Calculated properties

Y8Ge5Te (space group I-4), neutral interstitial Te (Te_{i}), 28-atom simulation cell, with respect to the elemental phases by r²SCAN+SOC (remark: doubtful: it includes the strain energy of another functional's geometry) → defect formation enthalpy ΔH_f 0.7 eV
Pb2CdTe3 (space group Immm), neutral Pb vacancy (V_{Pb}), 30-atom simulation cell, with respect to the elemental phases by hybrid DFT (HSE06) (remark: doubtful: it includes the strain energy of another functional's geometry) → defect formation enthalpy ΔH_f 2.0 eV
CaRh6Ge3Sb (space group P-6m2), neutral B interstitial, 33-atom cell, from the pure elements by mBEEF (remark: doubtful: it includes the strain energy of another functional's geometry) → defect formation enthalpy ΔH_f 1.1 eV
SrRh6SiAs3 (space group P-6m2), neutral As-on-Rh antisite (As_{Rh}) (12-fold site), 33-atom simulation cell, with respect to the elemental phases by DFT (r2SCAN) → defect formation enthalpy ΔH_f 2.5 eV
In2Ga3Sb5 (space group I-4m2), neutral Ga vacancy (site 2 of 2), 30-atom cell, from the pure elements by DFT (LDA) (remark: doubtful: it includes the strain energy of another functional's geometry) → defect formation enthalpy ΔH_f 2.5 eV
MnFe3Co3Pt (space group P4mm), neutral Co vacancy (V_{Co}) (next to 6 Co, 2 Fe, 2 Mn and 2 Pt), 32-atom simulation cell, with respect to the elemental phases by DFT-PBEsol (remark: not the ground state) → defect formation enthalpy ΔH_f 1.8 eV
ZnTiNb2O8 (space group P2), neutral interstitial Ti (Ti_{i}), 24-atom simulation cell, with respect to the elemental phases by WC (remark: doubtful: it includes the strain energy of another functional's geometry) → defect formation enthalpy ΔH_f -1.0 eV
YSc2Cu (space group Cmcm), neutral Sc vacancy (V_{Sc}), 32-atom simulation cell, with respect to the elemental phases by DFT-PBEsol → defect formation enthalpy ΔH_f 1.8 eV